r2SCAN ΔSCF on r2SCAN+rVV10 geometries run on bare β-Ga2O3(010), surface Ga atom (bonded to 3 O, and to N of the adsorbate; 0.2 Å below the adsorbate-free surface's top heavy atom) beside reacted trisilylamine (split into H8NSi3 (on Ga and O) and H (on Ga)), coverage 0.73 per nm² (remark: its lab check passed, but had no case like this; the surface is metastable, as it has a lower form; other products may be lower) finished: core-level Ga 2p3/2 binding-energy shift (relative to the substrate's own line) = 0.08 eV, initial-state part of the Ga 2p3/2 shift (relative to the substrate's own line) = 0.22 eV, final-state (screening) part of the Ga 2p3/2 shift (relative to the substrate's own line) = -0.14 eV
HSE06 ΔSCF on r2SCAN+rVV10 geometries run on pristine GaAs(110), surface Ga atom (bonded to 3 As, and to N of the adsorbate; 0.1 Å below the adsorbate-free surface's top heavy atom) beside the adsorbed product of the step NH3 → NH2* + H* (NH3 dissociates at a bond to H), coverage 0.74 per nm² (remark: its lab check passed, but had no case like this; the product may have lower forms) finished: core-level Ga 2p3/2 binding-energy shift (relative to the substrate's own line) = -0.29 eV
r2SCAN ΔSCF on r2SCAN+rVV10 geometries run on pristine GaN(10-10), surface Ga atom (bonded to 3 N, and to Cl of the adsorbate; 0.1 Å above the adsorbate-free surface's top heavy atom) beside reacted Cl2 (split into Cl (on N) and Cl (on Ga)), coverage 1.01 per nm² (remark: its lab check passed, but had no case like this; other products may be lower) finished: core-level Ga 2p3/2 binding-energy shift (relative to the substrate's own line) = 0.74 eV, initial-state part of the Ga 2p3/2 shift (relative to the substrate's own line) = 0.50 eV, final-state (screening) part of the Ga 2p3/2 shift (relative to the substrate's own line) = 0.24 eV